Calculated properties

clean Ge(001)-2×1, reaction GeH4(g) → GeH3* + H* (dissociative adsorption; GeH3 goes to the B atom and H to the Ge atom) at the two atoms of one dimer (bare Ge and bare B), 2.56 nm² cell; rev-vdW-DF2//r2SCAN+rVV10 (remark: r2SCAN+rVV10 missed its lab check on barriers; a barrierless path may exist; one fragment hasn't reached its own site; other bonds change too; the saddle may be that of another motion); activation energy for the back reaction: 0.97 eV
wurtzite AlN (P63mc), Sb on N's site, charge -1, spin 1/2, about Cs symmetry, nucleus: Al with 4 N at 1.86 to 1.93 Å and 1 Al at 2.63 Å, 2.63 Å from the atom with the most spin, mean of 2 alike; DD-PBE0 on HSE06 geometries (remark: the isotropic part lacks core polarization); a_iso(²⁷Al): 9.65 MHz; ²⁷Al dipolar hyperfine coupling b (A∥ = a_iso + 2b): 8.65 MHz
amorphous In-Ga-Zn-O (In:Ga:Zn = 1:2:1), O atom (neighbours Ga at 1.91 Å (which has 3 O), In at 2.09 Å (6 O), In at 2.10 Å (6 O); 3.18 Å from the defect) at an O vacancy (charge 0; the missing O was bonded to 1 In and 2 Ga; nearest metals Ga at 1.5 Å, Ga at 1.8 Å, In at 2.9 Å, In at 2.9 Å and Zn at 3.2 Å); LAK on r2SCAN geometries (remark: such values missed their lab check; a learned potential made the glass); ¹⁷O quadrupolar coupling constant C_Q: 3.20 MHz; η (EFG): 0.12
reaction Si2H6* → 2 SiH3* on Ni/Si-terminated NiSi(111) precovered with 1.9 Me-amd per nm², 1.54 nm² cell, Me-amd: N,N'-dimethylacetamidinate; harmonic transition-state theory on RPBE//rev-vdW-DF2 (remark: the search may have missed a lower arrangement of the layer; the barrier may be far too high, as the top wasn't joined to the reactant; getting through the layer probably has a higher barrier; no saddle, as the path falls straight to the products); log10(reaction probability per collision from the gas) at 300 °C, site blocking by the layer ignored: -13.5
surface reaction N₂H₄(ads) → 2 NH₂(ads) on Ir(211) with 1.6 preadsorbed Cp ligands per nm², 1.82 nm² cell; harmonic transition-state theory on rev-vdW-DF2 (remark: this method missed its lab check on clean surfaces' barriers; any barrier to entering the layer is left out); log10(reaction probability per collision from the gas) at 300 °C, site blocking by the layer ignored: 0.0
corundum (Al₂O₃), Hf dopant on an Al site next to a Mg dopant on an Al site, charge +1, spin 1/2, about C1 symmetry, nucleus: Mg with 6 O at 1.89 to 2.36 Å, part of the defect, 2.36 Å from the atom with the most spin; r2SCAN on HSE06 geometries; CQ(²⁵Mg): 10.3 MHz; N↑ − N↓ in the atom's Voronoi cell: 0.004 electrons
sublimation 1/2 Ti2(C11H17)2F6(s) → TiC11F3H17(g) (C11H17 has SMILES CCc1c(C)c(C)[c-](C)c1C), molecular crystal, space group P21/c, 8 formula units per primitive cell; r2SCAN-D4//rev-vdW-DF2 (remark: the same calculation in rev-vdW-DF2 missed its lab check on differences between like compounds); magnitude of the static lattice energy (vibrations neglected): 106.5 kJ/mol; molar enthalpy of sublimation at T = 298 K, taken as the electronic sublimation energy minus 2RT: 101.6 kJ/mol
reaction of 5 Mo(C₆H₆)₂(g) with 6 SiH₃Cl(g) to give Mo₅Si₃(s), 10 C₆H₆(g), 3 SiCl₂(g) and 9 H₂(g); RPBE//rev-vdW-DF2 (remark: this method missed its lab check, putting depositions too far uphill); E_elec(products) − E_elec(reactants): -8.39 eV; Gibbs free energy change at 200 °C for gaseous reactants and products each at 1 bar: -15.87 eV; Gibbs free energy change at 300 °C for gaseous reactants and products each at 1 bar: -17.34 eV; Gibbs free energy change at 400 °C for gaseous reactants and products each at 1 bar: -18.82 eV
the reaction MoN(PF3)* → Mo(PF3)* + N* on Mo/N-terminated β-Mo2N(001); harmonic transition-state theory on rev-vdW-DF2 (remark: this method missed its lab check on barriers; a ligand is bound by another atom than usual); 200 °C forward rate constant, log10(k/s⁻¹): 3.8; 300 °C forward rate constant, log10(k/s⁻¹): 5.3; 400 °C forward rate constant, log10(k/s⁻¹): 6.4
a regular Si-O bond near the interface of SiO2 on Si(001), 0.5 Å into the Si from interface 1, total charge 0, reaction: Si-O + H2 → Si-H + H-O; HISS (remark: one path at one site in one model; not checked against measurements); Ea (forward): 2.25 eV; barrier height for the reverse reaction: 1.21 eV; energy of the final state relative to the initial state: 1.04 eV
homogeneous gas-phase protolytic reaction between Sn(CH₃)₃I and HI producing Sn(CH₃)₂I₂ and CH₄; ωB97M-V//ωB97X-D3(BJ); quantum tunnelling correction factor at 100 °C from the Eckart model for the highest transition state: 2.7; quantum tunnelling correction factor at 200 °C from the Eckart model for the highest transition state: 1.8; quantum tunnelling correction factor at 300 °C from the Eckart model for the highest transition state: 1.5; quantum tunnelling correction factor at 400 °C from the Eckart model for the highest transition state: 1.3
fluorinated monoclinic HfO2(-111), with 18.3 F per nm², reaction Hf* + 4 F* + 2 PMe3(g) → Hf vacancy + HfF4(PMe3)2(g) at a top Hf atom (originally bonded to 6 F; already out on the surface, 6.3 Å from its lattice site), in a rebuilt form of the surface, 1.31 nm² cell; rev-vdW-DF2//r2SCAN+rVV10 (remark: not checked against measurements; the surface has many rebuilt forms, and lower ones may exist; the surface is metastable, as it has a lower form); overall reaction energy per atom removed: 0.51 eV
aminated (001) surface of monoclinic HfO₂ with 3.8 bridging NH₂ and 3.8 bridging OH groups per nm², surface N atom (bonded to 2 H and Hf, and to Sn of the adsorbate; 0.5 Å above the adsorbate-free surface's top heavy atom) beside reacted Sn(NMe2)4 (turned into C8H25N4Sn (with H from the slab, on Hf and N)), coverage 0.95 per nm²; PBEsol ΔSCF on r2SCAN+rVV10 geometries (remark: its lab check passed, but had no case like this; the surface is metastable, as it has a lower form; other products may be lower); N 1s core-level binding energy (CLBE, from the surface's pre-adsorption vacuum level, aligned to one measured peak): 402.48 eV
SiC (P6₃mc, No. 186), interstitial B at the core of the basal 90° Shockley partial dislocation with C core atoms, 4H polytype, Burgers vector 1/3⟨1-100⟩, line along ⟨11-20⟩, glide plane (0001), core structure: glide set, with the double-period reconstruction, one defect per 12.3 Å of line; DFT (r2SCAN); shortest interatomic distance from B in the bulk crystal (charge state +1): 1.74 Å; Löwdin atomic charge on B in the bulk (q = +1): -0.25 e
a-Ga-Zn-O (cation ratio Ga:Zn = 2:1), Zn atom (bonded to 4 O at 1.93 to 2.09 Å), defect-free, quenched sample 5; DFT (r2SCAN) (remark: such values missed their lab check; a learned potential made the glass); ⁶⁷Zn C_Q: 23.8 MHz; η (EFG): 0.50
TiN(111), with a full layer of NH in the places of the next N, band of the antisymmetric Ti-N stretch of NH bonded to three Ti (mixed with the Ti-N stretch of NH bonded to three Ti; 19 modes per cell), 0.9 nm² cell; DFT (PBEsol) (remark: an idealized termination); average interatomic distance in the bonds that stretch: 2.032 Å